Calculated properties

Task: estimate the PBE result for chromium vanadate (space group #109).
Answer: largest on-site spin moment 2.452 μ_B
In experiments on CrVO4 (Cmcm), the ordered moment is 2.1 μB (for Cr, 4.2 K).

Q: What does PBEsol give for a (11$\bar{2}$0)-oriented Cd$_2$Mn$_3$Te$_5$ surface (space group #160) (thickness t = 4.5 Å) (remark: not the ground state)?
A: The largest on-site spin moment is 4.273 μ_B.

Task: estimate the r2SCAN+rVV10 result for Na6MnCl8 (space group Fm-3m).
Answer: largest on-site spin moment 4.466 μ_B

Q: What does PBEsol give for a neutral N monovacancy (VN) (site 1 of 8) in GeN$_8$Si$_5$ (space group #6) (simulation box of 28 atoms)?
A: The largest on-site spin moment is 0.407 μ_B.

Q: What does PBEsol give for a neutral F monovacancy (VF) in sodium tetrafluoroaurate (space group #140) (simulation box of 24 atoms)?
A: The largest on-site spin moment is 0.618 μ_B.

Q: What does PBEsol give for Fe substituting for Ni in ZrNi2 (space group Fd-3m) (25% Fe) (remark: doubtful)?
A: The largest on-site spin moment is 0.958 μ_B.

Q: What does HSE06 give for CaRuO3 (space group Pnma)?
A: The largest on-site spin moment is 1.187 μ_B.

Q: What does r²SCAN give for N substituting for O (NO) in antifluorite potassium oxide (sublattice concentration 1/8) (remark: doubtful)?
A: The largest on-site spin moment is 0.643 μ_B.

Q: What does HSE06 give for a two-dimensional crystal of Bi$_2$MnTe$_4$ (space group #166) (2-layer-thick film)?
A: The largest on-site spin moment is 4.443 μ_B.

Task: estimate the vdW-DF-C09 result for Na$_5$NiO$_2$S (space group #123).
Answer: largest on-site spin moment 0.763 μ_B

Q: What does PBE give for barium manganate(V) (space group #166)?
A: The largest on-site spin moment is 1.609 μ_B.

Task: estimate the PBEsol result for O$_3$TiV (space group #161).
Answer: largest on-site spin moment 2.077 μ_B

Task: estimate the PBEsol0 result for a neutral Ga monovacancy (VGa) (next to 3 La and 6 Mg) in Ga$_2$La$_3$Mg$_3$Tl (space group #143) (simulation box of 27 atoms).
Answer: largest on-site spin moment 0.137 μ_B

Task: estimate the r²SCAN result for N substituting for O in NaReO4 (space group I41/a) (12.5% N) (remark: doubtful).
Answer: largest on-site spin moment 0.524 μ_B

Task: estimate the PBE result for CrF$_4$Li (space group #10).
Answer: largest on-site spin moment 3.009 μ_B

Task: estimate the LDA result for Sb substituting for W in WMo3Se2Te6 (space group P3m1) (1 in 4).
Answer: largest on-site spin moment 0.151 μ_B